Simulation summary

With PBEsol, we obtain for antipolar Pbca-ZrO2 with 6.25% of the host cations replaced by barium and 3.12% of the oxygen sites left vacant to compensate (in-plane cell vectors of the polar phase's (111) plane scaled by -2% biaxial strain, own orientation of lowest energy, one special quasi-random Zr30Ba2O62 cell) (remark: not checked against measurements) a total energy relative to the ferroelectric orthorhombic (Pca2_1) film of -30.5 meV per formula unit.
Calculations on polar o-ZrO2 with 6.25% of the cations replaced by Sn (in-plane cell vectors of the polar phase's (111) plane scaled by +2% biaxial strain, own orientation of lowest energy, one special quasi-random Zr30Sn2O64 cell) with PBEsol (remark: not checked against measurements) yield a total energy relative to the ferroelectric orthorhombic (Pca2_1) film of 0.0 meV per formula unit.
Calculations on antipolar Pbca-ZrO2 with 12.5% of the host cations replaced by aluminum and 3.12% of the oxygen sites left vacant to compensate (in-plane cell vectors of the polar phase's (111) plane scaled by 0% biaxial strain, own orientation of lowest energy, one special quasi-random Zr28Al4O62 cell) with LDA (remark: not checked against measurements; the polar phase is strongly distorted) yield a total energy relative to the ferroelectric orthorhombic (Pca2_1) film of 27.4 meV per formula unit.
With r²SCAN, we obtain for antipolar Pbca-Hf0.5Zr0.5O2 with 3.12% of the host cations replaced by barium and 1.56% of the oxygen sites left vacant to compensate (in-plane cell vectors of the polar phase's (111) plane scaled by -2% biaxial strain, own orientation of lowest energy, one special quasi-random Zr16Hf15BaO63 cell) (remark: not checked against measurements) a total energy relative to the ferroelectric orthorhombic (Pca2_1) film of -26.5 meV per formula unit.
Calculations on P21/c HfO2 with 6.25% of the cations replaced by Gd, charge-balanced by O vacancies at 1.56% site concentration (in-plane cell vectors of the polar phase's (001) plane scaled by 0% biaxial strain, own orientation of lowest energy, one special quasi-random Hf30Gd2O63 cell) with LDA (remark: not checked against measurements) yield a total energy relative to the ferroelectric orthorhombic (Pca2_1) film of -26.2 meV per formula unit.
With PBEsol, we obtain for P42/nmc-phase ZrO2 whose cation sites are 3.12% Be and whose O sites are 1.56% vacant, the vacancies compensating the dopant (in-plane cell vectors of the polar phase's (001) plane scaled by 0% biaxial strain, own orientation of lowest energy, one special quasi-random Zr31BeO63 cell) (remark: the same calculation in r2SCAN+rVV10 missed its lab check) a total energy relative to the ferroelectric orthorhombic (Pca2_1) film of -0.3 meV per formula unit.
With PBEsol, we obtain for antipolar Pbca-Hf0.5Zr0.5O2 with 3.12% of the host cations replaced by strontium and 1.56% of the oxygen sites left vacant to compensate (in-plane cell vectors of the polar phase's (001) plane scaled by -2% biaxial strain, own orientation of lowest energy, one special quasi-random Zr16Hf15SrO63 cell) (remark: not checked against measurements) a total energy relative to the ferroelectric orthorhombic (Pca2_1) film of -42.6 meV per formula unit.
With HSE06 on r²SCAN+rVV10 geometries, we obtain for Ti-substituted Pbca Hf0.5Zr0.5O2 (antipolar orthorhombic), Ti/(all cations) = 12.5% (in-plane cell vectors of the polar phase's (111) plane scaled by +2% biaxial strain, own orientation of lowest energy, one special quasi-random Hf14Zr14Ti4O64 cell) (remark: not checked against measurements) a total energy relative to the ferroelectric orthorhombic (Pca2_1) film of 30.1 meV per formula unit.
With r²SCAN, we obtain for ZrO2 with the monoclinic P21/c structure and dual cation substitution by Al (6.25%) and Ta (6.25%) (in-plane cell vectors of the polar phase's (001) plane scaled by 0% biaxial strain, own orientation of lowest energy, one special quasi-random Zr28Al2Ta2O64 cell) (remark: not checked against measurements) a total energy relative to the ferroelectric orthorhombic (Pca2_1) film of -27.9 meV per formula unit.
With PBEsol, we obtain for P21/c HfO2 with 6.25% of the cations replaced by Ba, charge-balanced by O vacancies at 3.12% site concentration (in-plane cell vectors of the polar phase's (111) plane scaled by +2% biaxial strain, own orientation of lowest energy, one special quasi-random Hf30Ba2O62 cell) (remark: not checked against measurements; the monoclinic phase is strongly distorted) a total energy relative to the ferroelectric orthorhombic (Pca2_1) film of 24.6 meV per formula unit.
With r²SCAN+rVV10, we obtain for Hf0.5Zr0.5O2 (T phase, P42/nmc symmetry) (in-plane cell vectors of the polar phase's (011) plane scaled by +1% biaxial strain, own orientation of lowest energy, one special quasi-random Hf16Zr16O64 cell) (remark: this method missed its lab check) a total energy relative to the ferroelectric orthorhombic (Pca2_1) film of 62.3 meV per formula unit.
Calculations on P42/nmc-phase ZrO2 whose cation sites are 6.25% Mg and whose O sites are 3.12% vacant, the vacancies compensating the dopant (in-plane cell vectors of the polar phase's (001) plane scaled by 0% biaxial strain, own orientation of lowest energy, one special quasi-random Zr30Mg2O62 cell) with PBEsol (remark: the same calculation in r2SCAN+rVV10 missed its lab check; the polar phase is strongly distorted) yield a total energy relative to the ferroelectric orthorhombic (Pca2_1) film of -7.5 meV per formula unit.
With LDA, we obtain for non-polar orthorhombic HfO2 (space group Pbcn) doped with 6.25 cat.% Sn (in-plane cell vectors of the polar phase's (001) plane scaled by +2% biaxial strain, own orientation of lowest energy, one special quasi-random Hf30Sn2O64 cell) (remark: not checked against measurements) a total energy relative to the ferroelectric orthorhombic (Pca2_1) film of 150.4 meV per formula unit.
Calculations on tetragonal P42/nmc Hf0.5Zr0.5O2 with N occupying 3.12% of anion sites and compensating V_O on 1.56% of O sites (in-plane cell vectors of the polar phase's (111) plane scaled by -2% biaxial strain, own orientation of lowest energy, one special quasi-random Hf16Zr16O61N2 cell) with r²SCAN+rVV10 (remark: this method missed its lab check) yield a total energy relative to the ferroelectric orthorhombic (Pca2_1) film of 6.3 meV per formula unit.
Calculations on Hf0.5Zr0.5O2 in the tetragonal P42/nmc phase with 6.25% lanthanum and 6.25% tantalum substitution on the cation sublattice (in-plane cell vectors of the polar phase's (001) plane scaled by -2% biaxial strain, own orientation of lowest energy, one special quasi-random Hf14Zr14La2Ta2O64 cell) with r²SCAN (remark: the same calculation in r2SCAN+rVV10 missed its lab check; the tetragonal cell has distorted in this method) yield a total energy relative to the ferroelectric orthorhombic (Pca2_1) film of 1.7 meV per formula unit.
With LDA, we obtain for polar o-phase (Pca21) ZrO2 containing uncompensated O vacancies at a site concentration of 3.12% (clamping: polar-phase (111) plane at +2% biaxial strain, orientation: lowest in energy for this phase, cell: Zr32O62) (remark: not checked against measurements) a total energy relative to the ferroelectric orthorhombic (Pca2_1) film of -0.2 meV per formula unit.
Calculations on P42/nmc-phase ZrO2 whose cation sites are 12.5% Sc and whose O sites are 3.12% vacant, the vacancies compensating the dopant (in-plane cell vectors of the polar phase's (001) plane scaled by -2% biaxial strain, own orientation of lowest energy, one special quasi-random Zr28Sc4O62 cell) with PBEsol (remark: the same calculation in r2SCAN+rVV10 missed its lab check; the polar phase is strongly distorted) yield a total energy relative to the ferroelectric orthorhombic (Pca2_1) film of -25.7 meV per formula unit.
Calculations on Ga-substituted polar orthorhombic ZrO2 with Ga on 6.25% of cation sites and 1.56% of the O sites vacant to compensate it (in-plane cell vectors of the polar phase's (111) plane scaled by 0% biaxial strain, own orientation of lowest energy, one special quasi-random Zr30Ga2O63 cell) with r²SCAN+rVV10 (remark: not checked against measurements) yield a total energy relative to the ferroelectric orthorhombic (Pca2_1) film of 0.0 meV per formula unit.
Calculations on antipolar Pbca-Hf0.5Zr0.5O2 with 6.25% of the host cations replaced by erbium and 1.56% of the oxygen sites left vacant to compensate (in-plane cell vectors of the polar phase's (111) plane scaled by -2% biaxial strain, own orientation of lowest energy, one special quasi-random Hf15Zr15Er2O63 cell) with HSE06 on r²SCAN+rVV10 geometries (remark: not checked against measurements) yield a total energy relative to the ferroelectric orthorhombic (Pca2_1) film of -7.4 meV per formula unit.
With PBEsol, we obtain for P42/nmc-phase HfO2 whose cation sites are 6.25% Lu and whose O sites are 1.56% vacant, the vacancies compensating the dopant (in-plane cell vectors of the polar phase's (111) plane scaled by 0% biaxial strain, own orientation of lowest energy, one special quasi-random Hf30Lu2O63 cell) (remark: the same calculation in r2SCAN+rVV10 missed its lab check) a total energy relative to the ferroelectric orthorhombic (Pca2_1) film of 42.4 meV per formula unit.
Calculations on HfO2 in the tetragonal P42/nmc phase with 6.25% yttrium and 6.25% tantalum substitution on the cation sublattice (in-plane cell vectors of the polar phase's (001) plane scaled by -2% biaxial strain, own orientation of lowest energy, one special quasi-random Hf28Y2Ta2O64 cell) with r²SCAN (remark: the same calculation in r2SCAN+rVV10 missed its lab check; the tetragonal cell is distorted, and is tetragonal only on average) yield a total energy relative to the ferroelectric orthorhombic (Pca2_1) film of 35.7 meV per formula unit.
Calculations on antipolar Pbca-HfO2 with 6.25% of the host cations replaced by erbium and 1.56% of the oxygen sites left vacant to compensate (in-plane cell vectors of the polar phase's (001) plane scaled by 0% biaxial strain, own orientation of lowest energy, one special quasi-random Hf30Er2O63 cell) with HSE06 on r²SCAN+rVV10 geometries (remark: not checked against measurements) yield a total energy relative to the ferroelectric orthorhombic (Pca2_1) film of -10.9 meV per formula unit.
With PBEsol, we obtain for tetragonal (P42/nmc) Hf0.5Zr0.5O2 with Sr on 6.25% of the cation sites and compensating vacancies on 3.12% of the O sites (clamped to the polar phase's (111) plane at 0% biaxial strain, in its own lowest orientation, one quasi-random Hf15Zr15Sr2O62 cell) (remark: the same calculation in r2SCAN+rVV10 missed its lab check; the tetragonal cell is distorted, and is tetragonal only on average) a total energy relative to the ferroelectric orthorhombic (Pca2_1) film of -17.9 meV per formula unit.
Calculations on ZrO2 with the monoclinic P21/c crystal structure (epitaxial constraint: polar phase (101), biaxial strain -3%, orientation chosen by lowest energy for this phase) with LDA (remark: not checked against measurements; the monoclinic phase is strongly distorted) yield a total energy relative to the ferroelectric orthorhombic (Pca2_1) film of 3.6 meV per formula unit.